| Crystal | System | Method | Remark | Bader charge of K at the saddle point of the lowest-barrier hop [e] | Bader volume of K at the saddle point of the lowest-barrier hop [Å3] | K magnetic moment at the saddle point of the easiest hop [μB] | K nearest-neighbor distance in the transition state of the easiest hop [Å] |
|---|---|---|---|---|---|---|---|
| single interstitial K atom in a-Ru₇₂B₂₈ | atom relaxed after insertion at the largest voids, unweighted mean over sites | r2SCAN | a learned potential made the glass | 0.56 | 12.8 | 0 | 2.48 |